Simulation summary

r2SCAN+rVV10 run on wurtzite AlN with Sr on 8.33% of the cation sites and Ge on 8.33% of the cation sites, stress-free, one quasi-random Al40Sr4Ge4N48 cell finished: crystal volume per cation-sublattice site = 22.20 Å³, lattice parameter ratio c/a = 1.608, ⟨u⟩ = 0.3812
HSE06-D3(BJ)//r2SCAN+rVV10 with a CCSD(T) cluster correction run on hydroxylated α-quartz SiO2(0001) (9.7 geminal silanols/nm²), etch step (*O)2SiF2 + HCl(g) + H2O(g) → (*O)SiClF2 + *OH + H2O(g) (HCl breaking the Si-O back bond, with H2O as the proton's relay), A_cell = 1.44 nm² (remark: r2SCAN+rVV10 missed its lab check on barriers; a higher saddle may lie on the way; the saddle covers only a later part of the step; the saddle covers only part of the step) finished: activation energy of the reverse reaction starting from the adsorbed products = 0.61 eV
r²SCAN run on amorphous In-Ga oxide (In:Ga = 1:1), O atom (bonded to 1 In and 2 Ga; 3.10 Å from the defect) at interstitial H (charge +1; as a hydroxyl; nearest metals In at 2.7 Å, Ga at 2.7 Å, In at 2.7 Å, Ga at 2.8 Å and In at 2.9 Å) (remark: such values missed their lab check; a learned potential made the glass; includes a lasting rearrangement of the glass) finished: oxygen-17 quadrupolar coupling C_Q = 3.65 MHz, electric-field-gradient (EFG) asymmetry η = 0.13
r2SCAN ΔSCF on r2SCAN+rVV10 geometries run on unpassivated silicon (100) in the p(2×2) tilted-dimer structure, Pt atom (in C2H6Pt; bonded to 2 C, and to 2 Si of the surface) of reacted Pt(MeCp)Me3 (split into C8H13Pt (on Si) and CH3 (on Si)), adsorption density 0.85 nm⁻² (remark: its lab check passed, but had no case like this; its calibration, in a metal, may not carry over; other products may be lower; less sure for a transition metal in a compound) finished: Pt 4f7/2 binding energy (referenced to the vacuum level of the adsorbate-free surface, calibrated to one measured line) = 77.82 eV
r2SCAN+rVV10//rev-vdW-DF2 run on SiN(CH3)2* → N(CH3)2* + Si* step on the Ni-terminated δ-Ni2Si(100) slab (axes b < a < c) (remark: the same calculation in rev-vdW-DF2 missed its lab check) finished: reaction barrier measured from the adsorbed reactant = 0.92 eV
PBE0-D3(BJ)//ωB97X-D3(BJ) run on dissociative attachment process e + GeH(CF3) → H + Ge(CF3)⁻ in the gas phase (remark: not checked against measurements) finished: thermochemical threshold at 0 K = 1.03 eV
RPBE//rev-vdW-DF2 run on *AlClF → *AlF + *Cl on Al3Ti(110) (Al-terminated) finished: reaction barrier measured from the adsorbed reactant = 0.45 eV
ωB97M-V//ωB97X-D3(BJ) run on dissociative electron attachment to gas-phase (MgF2)2 yielding MgF2⁻ and MgF2 (remark: not checked against measurements) finished: thermochemical threshold at 0 K = 1.92 eV
rev-vdW-DF2//r2SCAN+rVV10 run on ZrF4 (β polymorph), (100) surface, reaction Zr(HCOO)4* → Zr vacancy + Zr(HCOO)4(g) at a top Zr atom (originally bonded to 6 F), 1.54 nm² slab cell (remark: not checked against measurements; a state may be metastable) finished: etch product desorption energy = 3.45 eV
r²SCAN run on cubic Mo3Si (trimolybdenum silicide) in Pm-3n, no. 223, suspended (111)-oriented film, 0.46 nm in thickness,, 7-layer slab, Si-terminated on both sides (remark: this method missed its lab check on elements' work functions) finished: WF = 4.14 eV
LAK on r2SCAN geometries run on InGaZnO4 in the amorphous state, O atom (bonded to 2 In and 2 Ga; to 1 In and 2 Ga without the defect; 3.77 Å from the defect) at interstitial H (charge -1; as H on metal; nearest metals Zn at 1.6 Å, Zn at 1.7 Å, In at 3.2 Å, In at 3.2 Å and Ga at 3.3 Å) (remark: such values missed their lab check; a learned potential made the glass; usually not the lowest form at this charge) finished: oxygen-17 quadrupolar coupling C_Q = -2.34 MHz
LC-ωPBE-D3(BJ)/SMD//B3LYP-D4 run on Si–Si scission by OH⁻(aq) at SiHF-Si in a Si(100) cluster model (edge site, H-terminated Si10 cage), extra explicit waters: 3, etchant: 1 M, mechanism: associative (remark: this method missed its lab check; in ωB97M-V/SMD it lies below a neighboring minimum, so is no barrier from that side) finished: free energy of TS1 with respect to the isolated reactants at 25 °C (Si–O formation with 2 H transfers) = 41.2 kJ mol⁻¹
r2SCAN ΔSCF on r2SCAN+rVV10 geometries run on pristine Mo(110), C atom (bonded to 3 H and C) of intact adsorbed SiMe3(OEt), adsorption density 0.89 nm⁻² (remark: not checked against measurements) finished: core-level C 1s binding-energy shift (relative to C bonded to 3 H and C in gaseous SiMe3(OEt), after adding the adsorbate-free surface's work function) = -0.65 eV, initial-state part of the C 1s shift (relative to C bonded to 3 H and C in gaseous SiMe3(OEt), after adding the adsorbate-free surface's work function) = 1.58 eV, final-state (screening) part of the C 1s shift (relative to C bonded to 3 H and C in gaseous SiMe3(OEt), after adding the adsorbate-free surface's work function) = -2.23 eV
r2SCAN + T-matrix and Boltzmann transport run on β-trisilicon tetranitride, Cr substituting for Si, RTA at 300 K, 1×10^20 uncharged defects per cm³, each with 2 unpaired electrons (remark: this method missed its lab check; leaves out scattering by the defect's spin or reorientation; this method makes the pure crystal's conductivity far too high) finished: phonon frequency at 50% cumulative lattice thermal conductivity = 3.2 THz, Λph at 50% cumulative κph = 420 nm
PBEsol ΔSCF on r2SCAN+rVV10 geometries run on NiSi(010) (clean surface, Pnma indexing, b = shortest axis), Cl atom (bonded to Zr) of intact adsorbed ZrCl4, adsorption density 0.89 nm⁻² (remark: its lab check passed, but had no case like this; the thin slab distorts; the surface is metastable, as it has a lower form; a bond of the surface opens) finished: EB(Cl 2p3/2) (EF = 0, calibrated to one experimental line) = 198.24 eV
r2SCAN-D4//ωB97X-D3(BJ) run on gas-phase dissociative electron attachment e⁻ + Al(EtCp)Me2 → AlMe2 + EtCp⁻ (remark: not checked against measurements) finished: thermochemical threshold at 0 K = 1.59 eV
B3LYP-D4/C-PCM with no outer waters run on [Fe(C2H8N2)(OH)(H2O)3]2+ in water, octahedral, sextet, ligand bound by 2 amine N; ligand, in any protonation state: ethylenediamine finished: bond distance between the iron centre and the ligand's amine N atom = 2.151 Å, bond length R(Fe–OH) = 1.841 Å, length of the shortest Fe–OH₂ bond = 2.115 Å, length of the longest iron–water bond = 2.187 Å
TASK run on S vacancy near the interface of a-Al2O3 on ML MoS2, depth 1.5 Å in the MoS2 monolayer from interface 2, 3 Mo neighbours (remark: one site in one model; the same calculation in HSE06 missed its lab check) finished: ε(+1/0) − E_VBM (monolayer MoS2) = 0.15 eV
DLPNO-CCSD(T)/CBS//B3LYP-D4 plus ωB97M-V/SMD solvation run on the aqueous cleavage of the Si-H bond of SiH(SiH3)2-H (a cluster model of silicon) by H2F3⁻, 3 further explicit waters, etchant at 1 mol/L, associative path (remark: this method missed its lab check) finished: G_rel of the reactant complex (RC) at 25 °C, with the infinitely separated reactants set to zero = 32.0 kJ mol⁻¹, free energy of TS1 with respect to the isolated reactants at 25 °C (Si–F formation with 2 H transfers) = 84.4 kJ mol⁻¹, relative Gibbs energy of the intermediate adduct (25 °C, separated reactants taken as zero) = 78.6 kJ mol⁻¹, G_TS2 − ΣG(isolated reactants) at 25 °C (cleavage of the Si–H bond accompanied by 2 H transfers) = 95.0 kJ mol⁻¹, Gibbs energy ΔG of the post-reactive complex relative to the reactants at infinite separation (25 °C) = -35.0 kJ mol⁻¹
RPBE on r2SCAN geometries run on amorphous Ta75Si25 with one added Ag atom, largest interstitial voids as initial sites, relaxed, arithmetic mean over sites (remark: the same calculation in r2SCAN missed its lab check; a learned potential made the glass; some hops end in hardly any well; some hops don't start from their lowest state; single hops understate the barrier to diffusion) finished: Em of the easiest single hop = 1.01 eV, dissolution energy at the saddle point of the lowest-barrier hop, relative to bulk Ag = 3.29 eV
HSE06 ΔSCF on r2SCAN+rVV10 geometries run on hydroxylated (-111) surface of monoclinic HfO2 with 2.3 terminal and 2.3 bridging OH groups per nm², Hf atom (in C10H10ClHf; bonded to 10 C and Cl, and to O of the surface) of the adsorbed product of the step O-H* + HfCp2Cl2 → O-Hf(C5H5)2Cl* + HCl, adsorption density 0.76 nm⁻² (remark: not checked against measurements; the product may have lower forms; less sure for a transition metal in a compound) finished: core-level Hf 4f7/2 binding-energy shift (relative to Hf bonded to 2 Cl and 10 C in gaseous HfCp2Cl2) = -0.75 eV
r2SCAN+rVV10 run on N2H4 adsorbed on fluorinated wurtzite ZnO(10-10), with 11.9 F per nm², coverage 0.75 per nm², intact (remark: not checked against measurements; the surface is metastable, as it has a lower form; a bond of the surface opens) finished: energy of adsorption, negative when adsorption is favorable = -2.06 eV
LAK ΔSCF on r2SCAN geometries run on amorphous 3:2:1 indium-gallium-zinc oxide, O atom (neighbours Ga at 1.92 Å (which has 3 O), In at 2.13 Å (6 O), In at 2.16 Å (5 O); 3.0 Å from the defect) at an O vacancy (charge 0; the missing O was bonded to 3 In and 1 Ga; nearest metals Ga at 1.4 Å, In at 1.8 Å, In at 2.3 Å, In at 2.9 Å and Ga at 3.7 Å) (remark: not checked against measurements; a learned potential made the glass; the structure isn't a minimum in HSE06) finished: O 1s XPS binding energy shift vs. the mean over O atoms in the defect-free film = -0.19 eV
PBE0-D3(BJ)//ωB97X-D3(BJ) run on gaseous RhCp(chd), name: (1,3-cyclohexadiene)(cyclopentadienyl)rhodium (remark: not checked against measurements; the ion is at best metastable) finished: adiabatic electron affinity (rearranged anion) = -0.32 eV, anion vertical detachment energy (after anion rearrangement) = 1.46 eV